First-principles data

With DFT (PBEsol), we obtain for Ti3Pd4 (space group I4/mmm) (remark: doubtful: the cell is unstable against strain in DFT) a stiffness matrix element C11 of 172.0 GPa, a stiffness matrix element C12 of 187.7 GPa, a stiffness matrix element C13 of 142.5 GPa, a stiffness matrix element C33 of 235.7 GPa and a stiffness matrix element C44 of 81.57 GPa. Calculations on CoMo (space group Pm-3m, cubic) (in the unit cell of TiCo) with EAM (force field) yield an incompressibility of 176 GPa.